- Co at the (10-12)[1-210] symmetric tilt grain boundary in hcp Ru, 1.46 solute atoms per nm²: RPBE (remark: the same calculation in r2SCAN missed its lab check) solute segregation energy from its most stable site in bulk Ru to the most favourable segregation site (negative for exothermic segregation) -0.46 eV